At the r2SCAN molecular dynamics level, the recoil ejection of HfF2 from the surface of initially bare monoclinic HfO2(-111), then modified (O replaced by 2 F: 0.8 per nm²) (kick along the outward normal to the group HfF2 as a whole with ligands that it shared with its neighbours, which has 5 Hf-O and 3 F-Hf bonds to the surface and whose Hf lies 1.23 Å below the highest atom, 1.31 nm² cell at 0 K, one trajectory after a recoil of 21.24 eV) shows a change in potential energy ΔU at t = 13.52 fs of 2.75 eV, a change in potential energy ΔU at t = 26.99 fs of 5.57 eV, a change in potential energy ΔU at t = 41.92 fs of 7.65 eV, a change in potential energy ΔU at t = 57.28 fs of 9.99 eV, a change in potential energy ΔU at t = 76 fs of 11.18 eV and a change in potential energy ΔU at t = 100.72 fs of 11.73 eV.
According to r2SCAN molecular dynamics, one impact of a neutral 75 eV Ar atom on (100)-oriented Si slab with a 2×1 reconstruction and every dimer atom singly terminated by F (normal incidence, b = 1.31 Å and 0.63 Å to Si atoms at 2.5 Å and 3.9 Å below the top respectively, Ts = 0 K, depth counted from the highest atom of the host, positive below) (remark: one trajectory, not a mean) has a change in potential energy ΔU at t = 0.7 fs of -0.02 eV, a change in potential energy ΔU at t = 4.1 fs of 0.07 eV, a change in potential energy ΔU at t = 7.5 fs of 0.49 eV, a change in potential energy ΔU at t = 11 fs of 1.34 eV, a change in potential energy ΔU at t = 14.4 fs of 1.66 eV and a change in potential energy ΔU at t = 17.9 fs of 1.35 eV.